First-principles data

* Ga4Al3As7 in R3, at 6 GPa: r2SCAN meta-GGA average volume per atom 21 Å3/atom
* Ru-Pt compound Ru7Pt in P-6m2, No. 187: MACE-MPA-0 (machine-learned potential) average volume per atom 14 Å3/atom